DFT results

When AlAu$_{3}$Sr$_{2}$Ge$_{4}$ [P-4m2, tetragonal] is calculated with r2SCAN, the average volume per atom is 21.2 Å³/atom.
When AlGa$_{2}$In$_{4}$P$_{7}$ [R3m, rhombohedral] is calculated with PET-MAD-S 1.6 (machine-learned potential), the lowest ω$_{opt}$(Γ) (< 0 if imaginary) is 34.74 cm^-1.
When Tl$_{6}$YLu [P4/mmm, tetragonal] is calculated with PET-OMAD-S (machine-learned potential), the elastic stiffness c44 is 21.52 GPa, the Poisson's ratio from the Hill-averaged bulk and shear moduli is 0.360, the isotropic aggregate V$_{P}$ is 2.428 km s⁻¹, the transverse acoustic velocity v$_{T}$ in polycrystalline form is 1.135 km s⁻¹ and the θ$_{D}$ from elastic constants is 129.4 K.
We ran MACE-MPA-0 (machine-learned potential) on In$_{2}$CoAu$_{2}$Ag [P3m1, trigonal] and found that its formation enthalpy is 0.06 eV per atom.